[PBEsol on r2SCAN geometries] Mo3Al [Pm-3n], Ti dissolved, rich limits from the elemental reference phases or the onset of spontaneous vacancy formation, neglecting secondary compound phases (remark: the same calculation in r2SCAN missed its lab check; this route is in doubt): activation energy for Mo-vacancy-mediated diffusion at equilibrium under Mo-rich conditions, referenced to the most stable site = 6.76 eV, equilibrium Ea for Mo-vacancy-assisted diffusion from the ground-state site, Al-rich = 6.44 eV
[r2SCAN meta-GGA] trimolybdenum silicide [Pm-3n], Sn dissolved, rich limits from the elemental reference phases or the onset of spontaneous vacancy formation, neglecting secondary compound phases (remark: this method missed its lab check; this route is in doubt): activation energy for Mo-vacancy-mediated diffusion at equilibrium under Mo-rich conditions, referenced to the most stable site = 7.03 eV, equilibrium Ea for Mo-vacancy-assisted diffusion from the ground-state site, Si-rich = 4.83 eV
[PBEsol on r2SCAN geometries] Mo2C [Pbcn], dissolved K, rich limits set by the pure elements or spontaneous vacancies, ignoring other compounds (remark: the same calculation in r2SCAN missed its lab check): activation energy for Mo-vacancy-mediated diffusion at equilibrium under Mo-rich conditions, referenced to the most stable site = 5.21 eV, equilibrium Ea for Mo-vacancy-assisted diffusion from the ground-state site, C-rich = 4.91 eV
[PBEsol on r2SCAN geometries] molybdenum mononitride [Pnma], Cd dissolved, rich limits from the elemental reference phases or the onset of spontaneous vacancy formation, neglecting secondary compound phases (remark: the same calculation in r2SCAN missed its lab check; the perfect host can distort, which makes this less sure; this route is in doubt): activation energy for Mo-vacancy-mediated diffusion at equilibrium under Mo-rich conditions, referenced to the most stable site = 3.85 eV, equilibrium Ea for Mo-vacancy-assisted diffusion from the ground-state site, N-rich = 2.78 eV